Simulation summary

PBEsol predicts that intermetallic NiPd (space group R-3m) (remark: doubtful) has a net spin moment of 0.53 μ_B/atom.

PBEsol predicts that intermetallic HfNi₅ (space group F-43m) (P = 10 GPa) has a net spin moment of 0.00 μ_B/atom.

PBE+D3(BJ) gives HfVPtTe₆ (hafnium vanadium platinum telluride) (space group P3m1) (biaxial ε_∥ = +0.75%, (0001) plane) a net spin moment of 0.17 μ_B/atom.

PBE predicts that intermetallic YNiGa₄ (space group Cmcm) has a net spin moment of 0.00 μ_B/atom.

LAK gives VNbO₄ (vanadium niobium oxide) (space group Cmmm) (biaxial ε_∥ = +2%, (100) plane) a net spin moment of 0.33 μ_B/atom.

PBEsol predicts that intermetallic CoPdZnIn (space group F-43m) (P = 4 GPa) has a net spin moment of 0.23 μ_B/atom.

LDA gives MnPtNi2 (space group Cmmm) (remark: not the ground state) a net spin moment of 1.24 μ_B/atom.

r2SCAN gives TiFeRuO5 (space group P-1) a net spin moment of 0.33 μ_B/atom.

LDA gives intermetallic CrRu₂Al (space group Fm-3m) (constrained to the CrFe₂Al lattice) a net spin moment of 0.13 μ_B/atom.

LDA (VWN) gives intermetallic Co₃Au₃Sn₂ (space group R-3m) a net spin moment of 0.44 μ_B/atom.

AM05 predicts that HfMoWTiO₈ (space group Pm) has a net spin moment of 0.12 μ_B/atom.

PBE+U gives Sr₄Fe₆WO₁₆ (strontium iron tungsten oxide) (space group Fmm2) a net spin moment of 0.00 μ_B/atom.

PBE gives Bi2FeAlO6 (space group P4/mmm) a net spin moment of 0.24 μ_B/atom.

PBE gives ScCo₄Si (scandium cobalt silicide) (space group P-6m2) (biaxial ε_∥ = +2.4%, (0001) plane) a net spin moment of 0.69 μ_B/atom.

SCAN predicts that Mn₂AuNiSb₂ (manganese gold nickel antimonide) (space group P-62m) has a net spin moment of 1.48 μ_B/atom.

rSCAN predicts that intermetallic NiCu (space group Pmmn) has a net spin moment of 0.20 μ_B/atom.

PBE gives VIrS₄ (vanadium iridium sulfide) (space group P2₁/c) (P = 5 GPa) a net spin moment of 0.28 μ_B/atom.

HSE06 predicts that Ba₃Mn₂O₈ (barium manganese oxide) (space group R-3m) (uniaxially strained by +1.5% along [0001]) has a net spin moment of 0.31 μ_B/atom.

PBEsol gives As₂FeAlO₆ (space group R3m) a net spin moment of 0.50 μ_B/atom.

PBE gives Sr₂TiRuO₆ (strontium titanium ruthenium oxide) (space group I4/m) (+1% (001) biaxial strain, out-of-plane dimension fixed) a net spin moment of 0.20 μ_B/atom.

LDA gives intermetallic CrGa₄ (space group C2/m) (biaxial ε_∥ = -1%, (001) plane) a net spin moment of 0.00 μ_B/atom.

PBE predicts that FeCoGa2 (space group P4/mmm) has a net spin moment of 0.09 μ_B/atom.

optB88-vdW gives WCr₃O₈ (tungsten chromium oxide) (space group Pm) (remark: doubtful: the k-mesh, or the interpolation on it, may be too coarse) a net spin moment of 0.62 μ_B/atom.

TPSS predicts that intermetallic NbMoCo₆ (space group P4/mmm) has a net spin moment of 0.26 μ_B/atom.

r2SCAN predicts that PtTiSi (space group F-43m) has a net spin moment of 0.09 μ_B/atom.

LDA predicts that Fe2CoPdNi4 (space group Pmmm) has a net spin moment of 1.26 μ_B/atom.

SCAN predicts that PbVO3 (space group P4mm) (spins alternating (110) planes) has a net spin moment of 0.00 μ_B/atom.

MS2 predicts that B2 FeRh has a net spin moment of 2.18 μ_B/atom. Experiment gives FeRh (Pm-3m) a saturation moment per atom of 1.85 μB (CsCl-type, polycrystal, 52.0 at.% Rh; high-temperature ferromagnetic phase, extrapolated to 0 K, magnetization).

vdW-DF-cx predicts that Mo₂PTe₂ (space group R-3m) has a net spin moment of 0.07 μ_B/atom.

PBE+U predicts that K2Ni2Sn2O7 (space group P-31m) has a net spin moment of 0.31 μ_B/atom.

LDA predicts that Cs₂Cu₂Cl₃Br₃ (space group Cm) (remark: doubtful) has a net spin moment of 0.00 μ_B/atom.

SCAN gives rhodochrosite (MnCO3) (space group R-3c) (+2% biaxial strain in the (10-10) plane) a net spin moment of 0.00 μ_B/atom.